First-principles data

At the HISS level, a single N-for-O substitution in an amorphous oxide with cation composition In:Ga:Zn = 1:2:1 (at the oxygen site bound to gallium at 1.82 and 1.87 Å and to indium at 2.08 Å before defect formation) (remark: a learned potential made the glass; not checked against measurements, and a related check on crystals missed; a single hole may be bound too weakly; one site in one model; includes a lasting rearrangement of the glass) shows an Ec − ε(0/1+) of 1.82 eV and an ε(0/1+) − Ev of 1.87 eV.
According to binary-encounter-Bethe (BEB) theory on G0W0 levels//ωB97X-D3(BJ), gaseous NbI2 (name: niobium diiodide) (remark: not checked against measurements) has a peak value of the total electron ionisation cross-section Q_ion of 17.0 Å² and an E(σ_max) for electron-impact ionization of 54 eV.
At the HSE06 on r²SCAN+rVV10 geometries level, t-phase (P42/nmc) Hf0.5Zr0.5O2 with Al and Ti dopants on 6.25% and 3.12% of the cation sites and compensating vacancies on 1.56% of the O sublattice (no applied stress, one SQS realization with cell contents Zr15Hf14Al2TiO63) (remark: not checked against measurements; the tetragonal cell is distorted, and is tetragonal only on average) shows a calculated energy band gap (counting any defect levels) of 4.87 eV.
At the PBEsol + defect scattering theory level, interstitial N next to a vacancy of Al in AuAl (P21/m) (vacancy on the 2e Al site whose nearest neighbor is Au at 2.61 Å, cell with β = 92°) (remark: not checked against measurements; a host atom left its site as it relaxed; may depend on the cell's size; only metastable, as the same atoms are lower as a pair) shows a Δρ0,avg/c in the dilute limit of 31.8 μΩ cm per at.%.
According to r²SCAN molecular dynamics, the recoil ejection of HfBr from the surface of HBr-modified monoclinic HfO2(-111) (0.8 HBr/nm², starting from the bare surface) (HfBr (bridging ligands included) given a 22.89 eV kick normal to and out of the surface, 6 Hf-O and 2 Br-Hf bonds to the surface, Hf lying 2.03 Å below the top atom, 1.31 nm² lateral cell, 0 K, one MD run, desorbing fragment = kicked atoms with retained ligands, minus any fragments that broke loose) has a sum of the atomic-sphere magnetic moments of the departing fragment at 116.8 fs of 0.00 μ_B, a sum of the atomic-sphere magnetic moments of the departing fragment at 142.3 fs of 0.00 μ_B, a sum of the atomic-sphere magnetic moments of the departing fragment at 169.3 fs of 0.00 μ_B, a sum of the atomic-sphere magnetic moments of the departing fragment at 200.8 fs of 0.00 μ_B, a sum of the atomic-sphere magnetic moments of the departing fragment at 233.8 fs of 0.00 μ_B and a sum of the atomic-sphere magnetic moments of the departing fragment at 269.8 fs of 0.00 μ_B.
According to DFT (r2SCAN), an In atom (bonded to 6 O at 2.07 to 2.43 Å) in a-In–Ga–Zn–O with cation ratio In:Ga:Zn = 3:2:1 (sample 8, generated by quenching, no defect introduced) (remark: such values missed their lab check, which had only other elements; a learned potential made the glass) has a C_Q (e²qQ/h) of ¹¹⁵In of 189 MHz and an asymmetry parameter of the nuclear quadrupole interaction of 0.71.
According to HSE06 on r²SCAN geometries, an O atom (bonded to 2 Ga and 1 Zn at 1.81 to 1.89 Å) in amorphous Ga-Zn oxide (Ga:Zn = 1:1) (defect-free, quenched sample 8) (remark: such values missed their lab check; a learned potential made the glass) has a ¹⁷O quadrupolar coupling constant C_Q of 5.63 MHz.
According to r²SCAN on r²SCAN+rVV10 geometries, one H2O molecule in amorphous In2O3 (at one cell's lowest site, centred 2.22 Å from the nearest atom of the undisturbed glass, closest contact H to O 1.37 Å) (remark: not checked against measurements; a learned potential made the glass; for the intact gas, which may also react with the glass) has a solution energy (relative to the free gas, negative if bound) of -0.87 eV.
According to LAK ΔSCF on r²SCAN geometries, a Zn atom (neighbours O at 1.93, 2.00 and 2.05 Å; H at 1.66 Å; nearest metal Zn at 2.92 Å; 1.66 Å from the defect) at an O vacancy holding two H (charge 0; as two H on metals; the missing O was bonded to 4 Zn; nearest metals Zn at 1.8 Å, Zn at 2.1 Å, Zn at 2.4 Å, Zn at 2.8 Å and Ga at 3.4 Å) in amorphous In-Ga-Zn oxide (In:Ga:Zn = 1:3:6) (remark: not checked against measurements; a learned potential made the glass) has a Zn 2p core-level shift (CLS) from the mean Zn binding energy in the pristine film of 0.22 eV.
At the ωB97X-D3(BJ) level, gaseous SeH(OSiMe3)⁺ (doublet, cation of: hydrido(trimethylsiloxo)selenium) shows a Hirshfeld partial charge on selenium of 0.59 e, a Hirshfeld atomic charge of the terminal H on the Se centre of 0.11 e, a sum of Hirshfeld atomic charges over the OSi(CH3)3 ligand of 0.29 e, a Hirshfeld spin population ρ_spin(Se) of 0.68, a spin population (Hirshfeld) of the terminal hydrogen attached to the central selenium of 0.01 and an OSiMe3 Hirshfeld spin population of 0.31.
At the hybrid DFT (HSE06) level, a regular C-C bond with added NH near the interface of SiO2 on the polar faces of 4H-SiC (model 4) (1.1 Å inside 4H-SiC from interface 1, SiO2/4H-SiC on the (0001) Si face) (remark: one site in one model; one charge is only metastable; a lower structure may be missing; the defect moves or rebonds away from this site; its depth differs with its charge; this method missed its lab check) shows a +2/+1 CTL referenced to the 4H-SiC VBM of -0.06 eV.
According to r²SCAN+rVV10, polar o-HfO2 with 6.25% of the cations replaced by Nd and 1.56% of the O sites left vacant as compensation (biaxially strained (0%) (001) film, single Hf30Nd2O63 SQS, coherent polarization reversal by exchange of the polar and nonpolar spacer layers) (remark: 4f levels left out) has an average volume per cation in the transition-state structure of 34.03 Å³ and a calculated energy band gap (at the transition state) of 3.80 eV.
At the DFT-PBEsol level, antipolar o-ZrO2 (Pbca) with 6.25% Ga cation substitution compensated by 1.56% vacancies on the O sublattice (lattice-matched to the polar phase's (001) plane under 0% biaxial strain, own minimum-energy orientation, cation disorder from a single Zr30Ga2O63 SQS) (remark: not checked against measurements) shows a short lattice constant of the pseudocubic cell of 5.016 Å, a second-longest pseudocubic lattice parameter of 5.041 Å and a pseudocubic long-axis length of 5.247 Å.
According to LC-ωPBE-D3(BJ)/SMD//B3LYP-D4, aqueous-phase germanium–oxygen bond cleavage by HF in germanium modeled as the GeH2(GeH3)–OH cluster (3 additional explicit water molecules, 1 M etchant, associative mechanism) (remark: this method missed its lab check; no saddle was found, so a constrained structure stands in for it) has a G(TS2) − G(separated reactants) for the Ge–O bond-breaking step at 25 °C of 14.2 kJ/mol.
According to r²SCAN+rVV10//rev-vdW-DF2, the reaction MoCp2Cl2* + Al* → MoCp2Cl* + AlCl* on Mo(110) precovered with 14.3 Al per nm² (1.75 nm² surface supercell) (remark: the same calculation in rev-vdW-DF2 missed its lab check on clean surfaces' barriers; the barrier may be too high, as the path starts above the reactants' lowest state; a lower path, on which other bonds change too, may exist) has a ΔE‡ from the separately adsorbed reactants of 0.74 eV.
According to TASK on r²SCAN+rVV10 geometries, a short-circuited Pt(111)/wurtzite Al0.67Sc0.33N(0001)/Pt(111) capacitor (8 cation monolayers, zigzag cation ordering, fcc Pt electrodes strained to the film's in-plane lattice, abrupt single-domain, electrode metal of the first plane at the top interface swapped for Nb, P pointing from the bottom interface toward the top one) (remark: the same calculation in HSE06 missed its lab check; an electrode reconstructed) has a Schottky barrier for electrons ΦBn (P away from the contact) of 2.32 eV, an electron SBH at the interface on the head side of the polarization vector of 2.05 eV, a hole Schottky barrier height with polarization pointing away from the interface of 1.59 eV and a depth of the valence-band maximum below the electrode Fermi level (P toward the interface) of 1.85 eV.
At the harmonic transition-state theory on RPBE//rev-vdW-DF2 level, the reaction TiCpCl3* → TiCpCl2* + Cl* on Si-terminated C54-TiSi2(111) precovered with 3.3 (Cp) per nm² (1.82 nm² cell) (remark: only an estimate, as no saddle converged; may be too fast, as any rise to the separated fragments isn't counted) shows a log10(reaction probability per collision from the gas) at 300 °C, site blocking by the layer ignored of -16.3.
At the r²SCAN+rVV10 level, the band of the rock of CH3 bonded to N (the highest in wavenumber of 3 such; one mode per cell) at the reacting site before the step NMe2* + H* → HNMe2 (earlier: HNMe2 dissociates at a bond to H) on clean Rh(111) surface (1.0 nm² supercell) shows a fraction of the band's vibrational character from the assigned motion of 74 %.
According to transition-state theory on HSE06-D3(BJ)//r²SCAN+rVV10 with a ωB97M-V cluster correction, the reaction O-SiMe2Cl* + H2O → O-SiMe2(OH)* + HCl (co-reactant's ligand exchange; following O-H* + SiMe2Cl2 → O-SiMe2Cl* + HCl; the grafted Si is bonded to one O of the surface) on α-cristobalite SiO2(101) with 4.9 single silanols per nm² (1.63 nm² cell) (remark: r2SCAN+rVV10 missed its lab check on barriers; a higher saddle may lie on the way) has a base-10 logarithm of the forward reaction rate (s⁻¹ per vacant site) for the gaseous reactant at 1 Torr and 100 °C of -5.5, a base-10 logarithm of the forward reaction rate (s⁻¹ per vacant site) for the gaseous reactant at 1 Torr and 200 °C of -4.2, a base-10 logarithm of the forward reaction rate (s⁻¹ per vacant site) for the gaseous reactant at 1 Torr and 300 °C of -3.4, a base-10 logarithm of the forward reaction rate (s⁻¹ per vacant site) for the gaseous reactant at 1 Torr and 400 °C of -2.8, a log10 of the rate constant (s⁻¹) for reaction from the adsorbed state at 100 °C of -3.8 and a log10 of the rate constant (s⁻¹) for reaction from the adsorbed state at 200 °C of -0.7.
According to PBEsol ΔSCF on r²SCAN+rVV10 geometries, a surface Al atom (bonded to 3 N and F; 1.8 Å below the adsorbate-free surface's top heavy atom) beside intact adsorbed AlMe2Cl on AlN(0001), with three F for every four top Al atoms (coverage 1.00 per nm²) (remark: its lab check passed, but had no case like this; the slab has an unscreened polarization field; the slab's own field lowers the top's lines by roughly 0.55 eV against the substrate's; its calibration, in a metal, may not carry over; at best metastable, as a reacted form is lower; a bond of the surface opens) has an Al 2p3/2 BE (vs. E_vac of the adsorbate-free surface, one-point calibration to experiment) of 80.71 eV.
At the PBE0-D3(BJ)/SMD//B3LYP-D4 level, aqueous Y-O scission with HCl as the etching species (YCl2(H2O)-OY(OH)2(H2O) cluster for Y2O3) (+3 explicit H2O, 1 M etchant in already associated form, alternative to the lowest route found, entering ligand binds the metal first) (remark: this method missed its lab check; the metal has fewer neighbors than in many solids, so may react far more easily than its film; the metal may hold too few waters; ωB97M-V's barriers on metals are below measured ones; forms with a further bridge, which can be much lower, were left out) shows an effective activation Gibbs energy at 25 °C (maximum rise above the lowest preceding minimum, reactants included) of 47.1 kJ/mol.
At the RPBE at r²SCAN's lattice level, the hydrogen-vacancy pair (H_{i}–V_{C}) in 3C-SiC (3C polytype, charge 0, C2v symmetry, local vibrational mode: the 2nd highest of 2, a bend or wag of H across its bonds to Si and Si) shows a vibrational frequency in the harmonic approximation of 1002 1/cm.
According to RPBE, Mg at the coincidence interface of Ir(111) with Ta-terminated WC-type TaN(0001) (one solute atom per 1.02 nm², matched at 16:13 surface cells, rotated by 13.9°, TaN strained by 2.7% and 2.7%) (remark: the same calculation in r2SCAN missed its lab check; an idealized interface, with no sites tried inside the TaN; the conductor would break within itself first) has a Δ(2γ_int) per solute atom in the Rice-Wang model, solute on the TaN fracture surface (negative = embrittling) of 0.15 eV.
At the r²SCAN+rVV10 on rev-vdW-DF2 geometries level, an ordered monolayer of the alcohol C8H18O (R-OH → RO* + ½ H2, R = octyl) on bare NiAl(110) surface (remark: this kind of calculation missed its lab check) shows a grafting density that minimizes the energy per molecule (candidates 3.46 and 4.33) of 4.33 molecules/nm².